Computed values

[HSE06] MgO: isotropic on-site force constant of Mg = 12.3 eV/Å²
[PBEsol] 4H-SiC in P63mc, interstitial Mg, 4H polytype, charge +2 (remark: from a small supercell, whose images affect the defect strongly): smallest eigenvalue of the on-site force-constant matrix of Mg = 17.1 eV/Å², middle eigenvalue of the on-site force-constant matrix of Mg = 25.0 eV/Å², largest eigenvalue of the on-site force-constant matrix of Mg = 25.0 eV/Å²
[PBEsol] diamond (C), point defect Mg(C), charge state -2 (remark: from a small supercell, whose images affect the defect strongly): isotropic on-site force constant of Mg = 32.0 eV/Å²
[HSE06] Si, point defect Mg(Si), charge state -2: isotropic on-site force constant of Mg = 8.6 eV/Å²
[HSE06] rutile SnO2 in P42/mnm, Mg on Sn's site, charge -2: smallest eigenvalue of the on-site force-constant matrix of Mg = 7.8 eV/Å², middle eigenvalue of the on-site force-constant matrix of Mg = 8.9 eV/Å², largest eigenvalue of the on-site force-constant matrix of Mg = 12.8 eV/Å²
[HSE06] AlSb in F-43m, Mg on Al's site, charge -1: isotropic on-site force constant of Mg = 6.0 eV/Å²
[PBEsol] InP, point defect Mg(In), charge state -1: isotropic on-site force constant of Mg = 6.5 eV/Å²
[PBEsol] monoclinic ZrO₂ in P2₁/c, monoclinic, point defect Mg(Zr), charge state -2: smallest eigenvalue of the on-site force-constant matrix of Mg = 5.9 eV/Å², middle eigenvalue of the on-site force-constant matrix of Mg = 7.1 eV/Å², largest eigenvalue of the on-site force-constant matrix of Mg = 8.6 eV/Å²
[r2SCAN] Ge, point defect Mgᵢ, charge state +2: isotropic on-site force constant of Mg = 6.1 eV/Å²
[HSE06] cubic BAs in F4̄3m, cubic, point defect Mg(B), charge state -1: isotropic on-site force constant of Mg = 14.3 eV/Å²
[r2SCAN] c-In₂O₃, point defect Mgᵢ, charge state +2: smallest eigenvalue of the on-site force-constant matrix of Mg = 10.3 eV/Å², middle eigenvalue of the on-site force-constant matrix of Mg = 10.3 eV/Å², largest eigenvalue of the on-site force-constant matrix of Mg = 11.7 eV/Å²
[PBEsol] AlAs, point defect Mgᵢ, charge state +2: isotropic on-site force constant of Mg = 7.6 eV/Å²
[r2SCAN] α-Al2O3 in R-3c, Mg on Al's site, charge -1: smallest eigenvalue of the on-site force-constant matrix of Mg = 14.5 eV/Å², middle eigenvalue of the on-site force-constant matrix of Mg = 18.2 eV/Å², largest eigenvalue of the on-site force-constant matrix of Mg = 18.2 eV/Å²
[HSE06] monoclinic HfO₂ in P2₁/c, monoclinic, point defect Mg(Hf), charge state -2: smallest eigenvalue of the on-site force-constant matrix of Mg = 6.6 eV/Å², middle eigenvalue of the on-site force-constant matrix of Mg = 8.0 eV/Å², largest eigenvalue of the on-site force-constant matrix of Mg = 9.5 eV/Å²
[HSE06] zinc-blende BN, point defect Mg(B), charge state -1: isotropic on-site force constant of Mg = 30.9 eV/Å²
[HSE06] alpha-Ga₂O₃ in R3̄c, rhombohedral, point defect Mg(Ga), charge state -1: smallest eigenvalue of the on-site force-constant matrix of Mg = 11.0 eV/Å², middle eigenvalue of the on-site force-constant matrix of Mg = 13.8 eV/Å², largest eigenvalue of the on-site force-constant matrix of Mg = 13.8 eV/Å²